Hf5Zn3 in P4/mmm, tetragonal, neutral hafnium vacancy (14-fold site), calculated in a cell of 32 atoms by r2SCAN → maximum atomic displacement in the host lattice 0.284 angstrom
CoCrP2 in Pmc2_1, orthorhombic, neutral interstitial oxygen atom, calculated in a cell of 32 atoms by PBEsol → maximum atomic displacement in the host lattice 0.545 angstrom
BaMg2InGa in I4mm, tetragonal, neutral interstitial carbon atom, calculated in a cell of 25 atoms by r2SCAN → maximum atomic displacement in the host lattice 0.362 angstrom
Ba2CuWO6 in I4/mmm, neutral O interstitial, 30-atom cell by r2SCAN → maximum atomic displacement in the host lattice 1.022 angstrom
K4Ta3BiO12 in Im-3m, cubic, neutral interstitial neon atom, calculated in a cell of 40 atoms by r2SCAN → maximum atomic displacement in the host lattice 0.294 angstrom
SrY2F8 in P4/mmm, tetragonal, neutral interstitial yttrium, calculated in a cell of 33 atoms by PBEsol → maximum atomic displacement in the host lattice 0.344 angstrom
Fr2NiF6 in Fm-3m, cubic, neutral interstitial hydrogen atom, calculated in a cell of 36 atoms by PBEsol → maximum atomic displacement in the host lattice 0.007 angstrom
KYIn2Cl6 in R3, rhombohedral, neutral chlorine vacancy (site 1 of 2), calculated in a cell of 30 atoms by r2SCAN → maximum atomic displacement in the host lattice 0.847 angstrom